First-principles data

DFT-r2SCAN predicts that a Ga atom (with a share of the trapped electrons; neighbours O at 1.88, 2.00, 2.08 and 2.13 Å; nearest metal In at 2.86 Å; 1.88 Å from the defect) at an O vacancy holding one H (charge -1; as H on metal; the missing O was bonded to 2 In and 1 Ga; nearest metals In at 1.9 Å, Ga at 1.9 Å, In at 2.4 Å, Zn at 2.6 Å and Zn at 3.3 Å) in amorphous oxide with a metal composition of In:Ga:Zn = 2:1:3 (remark: not checked against measurements; a learned potential made the glass; it may ionize in a larger cell; metals trap two of the electrons, and in HSE06 such forms are almost never as stable as charge +1; without the cell's charged background, about 0.2 eV higher per unit of positive charge; with the core hole its sign may differ) has a Ga 1s binding energy shift in the initial-state approximation, relative to the Ga mean in the pristine film of 0.13 eV and a Ga 1s BE shift (initial state only, same atom, defective minus pristine) of 0.26 eV.
DFT-r2SCAN predicts that a Ga atom (bonded to 4 O; 3.31 Å from the defect) at an O vacancy (charge 0; the missing O was bonded to 2 Ga and 1 Zn; nearest metals Ga at 1.4 Å, Ga at 1.6 Å, Zn at 2.4 Å, Ga at 3.1 Å and Ga at 3.3 Å) in amorphous oxide of Ga and Zn in the atomic ratio 2:1 (remark: not checked against measurements; a learned potential made the glass; with the core hole its sign may differ) has a Ga 1s binding energy shift in the initial-state approximation, relative to the Ga mean in the pristine film of 0.39 eV and a Ga 1s BE shift (initial state only, same atom, defective minus pristine) of -0.19 eV.
DFT-r2SCAN gives a Ga atom (neighbours O at 1.83, 1.83, 1.87, 1.97 and 2.32 Å; nearest metal Ga at 2.93 Å) in amorphous oxide of In and Ga in the atomic ratio 1:2 (quenched sample no. 6, free of defects) (remark: not checked against measurements; a learned potential made the glass) a Ga 1s binding energy shift in the initial-state approximation, relative to the Ga mean in the pristine film of 0.11 eV.
DFT-r2SCAN gives a Ga atom (bonded to 6 O; 3.90 Å from the defect) at an O vacancy (charge +2; the missing O was bonded to 3 Ga; nearest metals Ga at 2.1 Å, Ga at 2.2 Å, Ga at 3.0 Å, Ga at 3.1 Å and Ga at 3.3 Å) in amorphous Ga2O3 (remark: not checked against measurements; a learned potential made the glass; without the cell's charged background, about 0.2 eV higher per unit of positive charge; with the core hole its sign may differ) a Ga 1s binding energy shift in the initial-state approximation, relative to the Ga mean in the pristine film of -0.15 eV and a Ga 1s BE shift (initial state only, same atom, defective minus pristine) of 0.20 eV.
DFT-r2SCAN predicts that a Ga atom (bonded to 4 O; 3.81 Å from the defect) at interstitial H (charge +1; as a hydroxyl; nearest metals Ga at 2.4 Å, Zn at 2.5 Å, Ga at 2.6 Å, Zn at 3.1 Å and Zn at 3.1 Å) in amorphous oxide of Ga and Zn in the atomic ratio 1:1 (remark: not checked against measurements; a learned potential made the glass; includes a lasting rearrangement of the glass; without the cell's charged background, about 0.2 eV higher per unit of positive charge; with the core hole its sign may differ) has a Ga 1s binding energy shift in the initial-state approximation, relative to the Ga mean in the pristine film of -0.14 eV and a Ga 1s BE shift (initial state only, same atom, defective minus pristine) of -0.04 eV.
DFT-r2SCAN predicts that a Ga atom (bonded to 4 O; 3.79 Å from the defect) at an O vacancy (charge 0; the missing O was bonded to 3 In and 1 Ga; nearest metals Ga at 1.6 Å, In at 1.8 Å, In at 2.6 Å, In at 2.7 Å and Ga at 3.2 Å) in amorphous oxide with a metal composition of In:Ga:Zn = 1:4:1 (remark: not checked against measurements; a learned potential made the glass; with the core hole its sign may differ) has a Ga 1s binding energy shift in the initial-state approximation, relative to the Ga mean in the pristine film of 0.45 eV and a Ga 1s BE shift (initial state only, same atom, defective minus pristine) of -0.04 eV.
DFT-r2SCAN predicts that a Ga atom (bonded to 4 O; 3.82 Å from the defect) at interstitial H (charge +1; as a hydroxyl; nearest metals Ga at 2.4 Å, Zn at 2.5 Å, Ga at 3.0 Å, Ga at 3.1 Å and Ga at 3.2 Å) in amorphous Ga-Zn oxide (Ga:Zn = 5:1) (remark: not checked against measurements; a learned potential made the glass; without the cell's charged background, about 0.2 eV higher per unit of positive charge; with the core hole its sign may differ) has a Ga 1s binding energy shift in the initial-state approximation, relative to the Ga mean in the pristine film of -0.27 eV and a Ga 1s BE shift (initial state only, same atom, defective minus pristine) of 0.07 eV.
DFT-r2SCAN gives a Ga atom (bonded to 4 O; 3.75 Å from the defect) at interstitial H (charge -1; as H on metal; nearest metals Ga at 1.6 Å, Ga at 2.3 Å, Ga at 2.4 Å, Ga at 2.8 Å and Ga at 3.0 Å) in amorphous oxide of In and Ga in the atomic ratio 1:5 (remark: not checked against measurements; a learned potential made the glass; usually not the lowest form at this charge; without the cell's charged background, about 0.2 eV higher per unit of positive charge; with the core hole its sign may differ) a Ga 1s binding energy shift in the initial-state approximation, relative to the Ga mean in the pristine film of -0.77 eV and a Ga 1s BE shift (initial state only, same atom, defective minus pristine) of -0.04 eV.
DFT-r2SCAN gives a Ga atom (bonded to 5 O; 3.71 Å from the defect) at interstitial H (charge -1; as a hydroxyl; nearest metals Zn at 2.5 Å, Ga at 2.5 Å, Zn at 2.6 Å, Ga at 2.7 Å and Zn at 2.8 Å) in amorphous Ga-Zn oxide (Ga:Zn = 1:2) (remark: not checked against measurements; a learned potential made the glass; it may ionize in a larger cell; metals trap two of the electrons, and in HSE06 such forms are almost never as stable as charge +1; without the cell's charged background, about 0.2 eV higher per unit of positive charge; with the core hole its sign may differ) a Ga 1s binding energy shift in the initial-state approximation, relative to the Ga mean in the pristine film of 0.06 eV and a Ga 1s BE shift (initial state only, same atom, defective minus pristine) of 0.00 eV.
DFT-r2SCAN predicts that a Ga atom (neighbours O at 1.91, 1.93, 2.05, 2.10 and 2.12 Å; H at 1.76 Å; nearest metal Ga at 2.99 Å; 1.76 Å from the defect) at an O vacancy with one H 3.6 Å away (charge -1; as H on metal; the missing O was bonded to 2 In and 1 Ga; the metals nearest to the vacant site are Zn at 1.5 Å, In at 1.9 Å, Zn at 2.1 Å, Zn at 2.6 Å and Ga at 3.0 Å) in a-InGaZnO4 (cooling rate 270 K/ps) (remark: not checked against measurements; a learned potential made the glass; metals trap two of the electrons, and in HSE06 such forms are almost never as stable as charge +1; includes a lasting rearrangement of the glass; without the cell's charged background, about 0.2 eV higher per unit of positive charge; with the core hole its sign may differ) has a Ga 1s binding energy shift in the initial-state approximation, relative to the Ga mean in the pristine film of 0.19 eV and a Ga 1s BE shift (initial state only, same atom, defective minus pristine) of -0.12 eV.
DFT-r2SCAN gives a Ga atom (bonded to 4 O; to 5 O without the defect; 2.14 Å from the defect) at an O vacancy holding one H (charge -1; as H on metal; the missing O was bonded to 1 In, 1 Ga and 2 Zn; nearest metals Zn at 1.8 Å, Zn at 1.9 Å, Ga at 2.1 Å, In at 2.4 Å and In at 3.4 Å) in amorphous oxide with a metal composition of In:Ga:Zn = 2:3:1 (remark: not checked against measurements; a learned potential made the glass; metals trap two of the electrons, and in HSE06 such forms are almost never as stable as charge +1; without the cell's charged background, about 0.2 eV higher per unit of positive charge; with the core hole its sign may differ) a Ga 1s binding energy shift in the initial-state approximation, relative to the Ga mean in the pristine film of 0.41 eV and a Ga 1s BE shift (initial state only, same atom, defective minus pristine) of 0.19 eV.
DFT-r2SCAN gives a Ga atom (bonded to 4 O; 2.52 Å from the defect) at interstitial H (charge +1; as a hydroxyl; nearest metals Ga at 2.4 Å, Ga at 2.5 Å, Zn at 2.6 Å, Zn at 2.7 Å and Ga at 2.9 Å) in amorphous oxide with a metal composition of In:Ga:Zn = 1:3:6 (remark: not checked against measurements; a learned potential made the glass; without the cell's charged background, about 0.2 eV higher per unit of positive charge; with the core hole its sign may differ) a Ga 1s binding energy shift in the initial-state approximation, relative to the Ga mean in the pristine film of 0.07 eV and a Ga 1s BE shift (initial state only, same atom, defective minus pristine) of 0.16 eV.